First-principles data

compound  symmetry  theory  remark  result  observed
Sc10Si3As3  P-62m  r2SCAN  -  stiffness coefficient c$_{11}$ 209 GPa; stiffness coefficient c$_{12}$ 62.5 GPa; stiffness coefficient c$_{13}$ 39.6 GPa; stiffness coefficient c$_{33}$ 160 GPa; stiffness coefficient c$_{44}$ 68.1 GPa  -
monoclinic Rh$_{6}$La$_{2}$Sb  C2/m  r2SCAN  -  CIE L* 80; CIELAB a* (+ red, − green) 3; CIELAB yellow-blue coordinate b* 6; CIE 1976 a,b chroma 6  -
tetragonal RhNiBaAs$_{2}$  I$\bar{4}$m2  r2SCAN  metallic, and in good metals electrons carry most of the heat  K/G 3.10; longitudinal sound velocity 3.76 km/s; shear wave velocity 1.79 km/s; mean acoustic wave velocity 2.01 km/s; Debye characteristic temperature 217 K; amorphous limit of the lattice thermal conductivity 0.54 W/(m·K)  -
rhombohedral InRh$_{2}$Ba  R$\bar{3}$m  r2SCAN  -  atomic volume 25.9 Å3/atom  -
KSrCoCl5  C2/c  r2SCAN+U+rVV10  -  density-of-states mass of conduction electrons 8.0 m₀; effective density of states for electrons at T = 300 K 5.7e+20 cm⁻³; energy separation to the next conduction band of the same spin 0.00 eV; separation between the spin-up and spin-down conduction band minima 1.43 eV; effective mass of holes 12 m₀; valence-band density-of-states effective mass 8.2 m₀  -
triclinic PuIn$_{2}$CsBr$_{6}$  P1  r2SCAN+U  -  net magnetization 0.50 μB/atom  -
rhombohedral OsTlO$_{3}$  R$\bar{3}$  HSE06  -  calculated bandgap 1.97 eV  -
tetragonal Ga$_{2}$Mg$_{2}$La  I4/mmm  r2SCAN  -  CIE L* 80; CIELAB a* (+ red, − green) -1; CIELAB yellow-blue coordinate b* 1; CIE 1976 a,b chroma 2  -
rhombohedral ZnHgLi$_{2}$Cl$_{6}$  R3  r2SCAN shifted to the HSE06 gap  -  photon energy at which the direct absorption coefficient reaches 1 μm⁻¹ 3.75 eV; calculated absorption threshold measured from the band-gap energy 0.18 eV; photon energy at which the direct absorption coefficient reaches 10 μm⁻¹ 4.28 eV; α at 589 nm (direct transitions only) 0.00 per μm; maximum theoretical PV efficiency for a 0.5-micrometer-thick absorber (direct absorption only) 0.6 %  -
rhombohedral Hg$_{2}$LiNaF$_{6}$  R$\bar{3}$  r2SCAN  -  electric field gradient V$_{zz}$ at Na 0.80 ×10²¹ V/m²; η of the EFG at Na 0.00; Na NQCC (absolute value) 2.02 MHz; highest ν$_{NQR}$(Na) 1.01 MHz; electric field gradient V$_{zz}$ at Li 0.054 ×10²¹ V/m²; η of the EFG at Li 0.00  -
monoclinic SrTiF$_{6}$·2H$_{2}$O  P2$_{1}$/c  r2SCAN  -  2p orbital population per F atom (occupied states) 5.6; centroid of the occupied F 2p PDOS (E$_{VBM}$ = 0) -1.94 eV  -
trigonal YCaTlCl$_{6}$  P$\bar{3}$1c  r2SCAN shifted to the HSE06 gap with spin–orbit coupling  -  photon energy at which the direct absorption coefficient reaches 1 μm⁻¹ 5.19 eV; calculated absorption threshold measured from the band-gap energy 0.09 eV; photon energy at which the direct absorption coefficient reaches 10 μm⁻¹ 5.45 eV; α at 589 nm (direct transitions only) 0.00 per μm; maximum theoretical PV efficiency for a 0.5-micrometer-thick absorber (direct absorption only) 0.0 %  -
monoclinic Zn$_{8}$AuNi$_{2}$  C2/m  r2SCAN  -  free-carrier plasma frequency 6.53 eV; √⟨v_F²⟩ 8.62 ×10⁵ m/s; bulk resistivity × electron mean free path 10.9 ×10⁻¹⁶ Ω m²; minimum plasma frequency 5.43 eV; highest plasma frequency ω$_{p}$ in any direction 7.63 eV; ρλ product along the best axis 8.63 ×10⁻¹⁶ Ω m²  -
orthorhombic NF$_{8}$B  Pbcm  r2SCAN+rVV10  -  Bader partial charge averaged over B sites 2.52 e; Bader partial charge averaged over N sites 1.43 e; Bader partial charge averaged over F sites -0.49 e  -
trigonal Mg$_{4}$Y$_{2}$Ca$_{3}$  P$\bar{3}$m1  r2SCAN  -  bulk modulus B 32 GPa  -
triclinic Ta$_{3}$VP$_{6}$O$_{24}$  P1  r2SCAN+U  -  P–O nearest-neighbor distance 1.49 angstrom; Ta–O nearest-neighbor distance 1.94 angstrom; V–O nearest-neighbor distance 1.99 angstrom  -
hexagonal CoZr$_{6}$Sb$_{2}$  P$\bar{6}$2m  r2SCAN  -  Zr–Co nearest-neighbor distance 2.60 angstrom; Zr–Sb nearest-neighbor distance 2.99 angstrom  -
Na3SmY2S6  C2/m  r2SCAN shifted to the HSE06 gap  -  long-wavelength index of refraction 2.21; electronic part of the relative permittivity (ε$_{el}$) 4.88; refractive index at 589 nm 2.32; optical birefringence (λ → ∞) 0.110; double refraction for 589 nm light 0.136; Abbe's number 15  -
monoclinic RuTl$_{2}$Cl$_{4}$F$_{2}$  C2/m  r2SCAN+rVV10  -  size of the spin moment per ruthenium atom with spin-orbit interaction included 1.11 μ_B  -
monoclinic Ga$_{2}$CaSiO$_{6}$  C2/c  r2SCAN  -  Si–O nearest-neighbor distance 1.61 angstrom; Ga–O nearest-neighbor distance 1.82 angstrom; Ca–O nearest-neighbor distance 2.32 angstrom  -
rhombohedral Np$_{3}$HgRb$_{2}$S$_{8}$  R3m  r2SCAN+rVV10 shifted to the HSE06 gap  -  refractive index perpendicular to the c axis at 589 nm 2.50; refractive index n in the crystallographic c direction at λ = 589 nm 2.07  -
orthorhombic Zn$_{2}$SiO$_{4}$  Pnma  r2SCAN  -  formation enthalpy -2.20 eV atom⁻¹  Zn2SiO4 (R-3): formation enthalpy -1636.7 kJ/mol (298 K)
orthorhombic EuF$_{3}$  -  r2SCAN shifted to the HSE06 gap  -  long-wavelength index of refraction 1.58; electronic part of the relative permittivity (ε$_{el}$) 2.49; refractive index at 589 nm 1.59; optical birefringence (λ → ∞) 0.020; double refraction for 589 nm light 0.021; Abbe's number 75  refractive index 1.59 (at 589 nm)
orthorhombic NbON  Fdd2  r2SCAN  -  average electron effective mass 0.72 m₀  -